formula; space group; case; functional; remark; result
ζ-Nb2O5; -; Bi_{Nb} center, in the growth that favours it most, with chemical potentials relative to the elements of -2.06 eV for Bi and -7.36 eV for Nb; r²SCAN with HSE06 band edges + a polaron self-interaction correction; not checked against measurements; formation energy with Fermi level at valence band top (charge +1) 1.68 eV
Ge4SeS3; P-1; interstitial K, an ordered alloy; r²SCAN+rVV10; "the guest may have taken a host atom's site; this charge state isn't settled"; "distance from the K atom to its nearest neighbour, S (charge +1) 2.96 Å; distance from the K atom to its nearest neighbour, S (charge 0) 3.00 Å; distance from the K atom to its nearest neighbour, S (charge -1) 3.01 Å"
Ru(0001) (clean); -; "band of the skeletal bend at N bonded to two C and two Ru (mixed with the skeletal bend at Ru bonded to N and 9 Ru; the 3rd highest in wavenumber of 3 such; one mode per cell) at the reacting site before the step NMe2* → MeN=CH2* + H* (earlier: NMe2 is adsorbed alone), 1.0 nm² cell"; r²SCAN+rVV10; such values missed their lab check in r2SCAN+rVV10; "harmonic wavenumber 302 cm-1; harmonic wavenumber with D in place of H 277 cm-1"
reaction MoCp(CO)2(NO)* → MoCp(CO)2* + NO* on Mo(321) precovered with 10.8 H per nm²; -; 1.67 nm² cell; rev-vdW-DF2; a lower path, on which other bonds change too, may exist; "Mo-N distance in the transition state (breaking bond) 3.10 Å; magnitude of the transition state's imaginary frequency (rigid slab) 42 cm-1; net Bader charge on the adsorbate in the transition state -3.49 e; zero-point correction to the forward barrier -0.03 eV"
Ge; -; S_{Ge}–v_{Ge} complex, net spin 1 μB at charge -1 and 0 μB at charge -2; HSE06; "less sure for a partly filled level; depends on the cell's size; such values missed their lab check"; "relaxation energy (charge -1, from the geometry of charge -2) 0.05 eV; Huang Rhys factor (charge -1, from the geometry of charge -2) 4.4; effective phonon energy (charge -1, along the -1/-2 configuration coordinate) 12 meV; relaxation energy (charge -2, from the geometry of charge -1) 0.06 eV; Huang Rhys factor (charge -2, from the geometry of charge -1) 4.5; effective phonon energy (charge -2, along the -1/-2 configuration coordinate) 14 meV"
parallel bilayer of Bi2Se3 in AbCaB CaBcA stacking; -; sites lettered from the bottom, anions in capitals; rev-vdW-DF2; "not checked against measurements; sensitive to the choice of valence shells"; interlayer spacing between the facing atomic planes 2.614 Å
4H-SiC; -; Ni_{Si} center, 4H polytype, hexagonal (h) Si site, charge -2, 2 unpaired electrons, no free-carrier scattering, averaged over directions; HSE06 (partly with r²SCAN force constants) + T-matrix and Boltzmann transport; "the same calculation in r2SCAN missed its lab check on dopants that give free carriers; the defect's scattering is probably a little low; leaves out scattering by the defect's spin or reorientation; from a small supercell, whose images affect the defect strongly"; "lattice thermal conductivity at 300 K (1e17 defects/cm³) 468 W/(m K); lattice thermal conductivity at 300 K (1e18 defects/cm³) 440 W/(m K); lattice thermal conductivity at 300 K (1e19 defects/cm³) 339 W/(m K); lattice thermal conductivity at 300 K (1e20 defects/cm³) 180 W/(m K)"
monoclinic ZrO2; P21/c; Se on O's site, charge -1, spin 1/2, on the O site with 3 Zr at a mean 2.09 Å, about C1 symmetry, nucleus: Se with 4 Zr at 2.48 to 2.96 Å and 3 O at 2.68 to 2.79 Å, part of the defect, 2.49 Å from the atom with the most spin; DD-PBE0 on HSE06 geometries; the isotropic part lacks core polarization; "isotropic ⁷⁷Se hyperfine coupling a -21.2 MHz; axial ⁷⁷Se hyperfine coupling b (A∥ = a + 2b) -1.56 MHz"
the reaction SiI3N(CH3)2* → N(CH3)2* + SiI3* on Sc/Si-terminated ScSi(010) (axes c < a < b); -; -; r²SCAN+rVV10//rev-vdW-DF2; "the same calculation in rev-vdW-DF2 missed its lab check; it probably has a faster way to split; only an estimate, as no saddle converged; a reactant or product has no intact minimum"; energy of the transition state relative to the gas-phase reactant -1.22 eV
reactant-side complex (gas-phase ligand exchange, MoBr4 + BCl3 → MoBr3Cl + BBrCl2); -; triplet; ωB97M-V//ωB97X-D3(BJ); not checked against measurements; enthalpy at 298 K relative to the separated reactants -11.3 kJ/mol
zinc-blende Si0.5Ge0.5; -; Ta_{Si} center, an ordered alloy, charge 0, spin 1/2, about D2d symmetry, nucleus: Si with 4 Ge at 2.39 to 2.40 Å, 7.87 Å from the atom with the most spin, mean of 8 alike; r²SCAN on HSE06 geometries; -; net spin on the atom (in its Voronoi cell) 0.001 electrons
aqueous [Zr(C5H8NO2)(OH)3(H2O)] complex; -; "distorted octahedral, singlet, ligand bound by 1 amine N and 1 carboxyl O; ligand, in any protonation state: L-prolinate"; B3LYP-D4/C-PCM with no outer waters; -; "bond length from Zr to the ligand's carboxyl O 2.149 Å; bond length from Zr to the ligand's amine N 2.403 Å; shortest bond length from Zr to hydroxide 1.997 Å; longest bond length from Zr to hydroxide 2.011 Å; bond length from Zr to water 2.387 Å"